We ran r²SCAN on NaPSeS2 (#4) and found that its formation energy from the elements is -0.64 eV/atom. When thallium hafnium fluoride (TlHfF5) (#63) is calculated with r²SCAN, the formation energy from the elements is -3.40 eV/atom. We ran HSE06+D3 on B2Se2S (Cmcm) and found that its formation energy from the elements is -0.14 eV/atom. We ran r²SCAN+U on barium manganese oxide (Ba3MnO4) (#71) and found that its formation energy from the elements is -2.49 eV/atom. We ran r²SCAN+rVV10 on cesium rubidium silver antimonide (Cs2RbAg3Sb2) (#166) and found that its formation energy from the elements is -0.39 eV/atom. When Zr2TcAl3 intermetallic (#194) is calculated with r²SCAN, the formation energy from the elements is -0.61 eV/atom. We ran r²SCAN on LuInF6 (Imma) and found that its formation energy from the elements is -3.53 eV/atom. When K9Pb intermetallic (#148) is calculated with r²SCAN, the formation energy from the elements is -0.04 eV/atom. We ran r²SCAN on thorium hafnium tantalum carbide (ThHfTa2C4) (#194) (NSP calculation) and found that its formation energy from the elements is -0.71 eV/atom. When beryllium boride (BeB) (#166) is calculated with GGA-PBE, the formation energy from the elements is 0.17 eV/atom. We ran r²SCAN+rVV10 on HfSiTe4 (#36) and found that its formation energy from the elements is -0.50 eV/atom. We ran r²SCAN on ScHS (P-6m2) and found that its formation energy from the elements is -1.57 eV/atom. We ran r²SCAN+rVV10 on calcium cadmium antimonide (Ca4CdSb4) (#64) and found that its formation energy from the elements is -0.94 eV/atom. We ran r²SCAN on NiPt6Cu intermetallic (#225) and found that its formation energy from the elements is -0.11 eV/atom. We ran r²SCANh on magnesium tungsten nitride (MgWN2) (#194) and found that its formation energy from the elements is -1.07 eV/atom. When SrS2O6 (#14) is calculated with r²SCAN, the formation energy from the elements is -1.92 eV/atom.